According to PET-OMat-S (machine-learned potential), CaCuSiGe2 (space group I4mm) has a C44 of 35.69 GPa and a VRH Poisson's ratio of 0.372.

According to HISS, CoGaGe (space group F-43m) has a C44 of 47.19 GPa, a VRH Poisson's ratio of 0.371, a longitudinal sound velocity vl (polycrystalline) of 5.207 km s⁻¹, a S-wave velocity of the polycrystalline material of 2.358 km s⁻¹ and a Debye temperature derived from elastic moduli of 327.4 K.

According to PET-OMAD-S (machine-learned potential), WSn2 (space group I4/mcm) has a C44 of 56.39 GPa, a VRH Poisson's ratio of 0.264, a longitudinal sound velocity vl (polycrystalline) of 4.487 km s⁻¹, a S-wave velocity of the polycrystalline material of 2.542 km s⁻¹ and a Debye temperature derived from elastic moduli of 307.6 K.

According to DFT-HSE06, Hf3VAl2C2 (space group P3m1) has a C44 of 117.8 GPa, a VRH Poisson's ratio of 0.199, a longitudinal sound velocity vl (polycrystalline) of 5.635 km s⁻¹, a S-wave velocity of the polycrystalline material of 3.455 km s⁻¹ and a Debye temperature derived from elastic moduli of 457.2 K.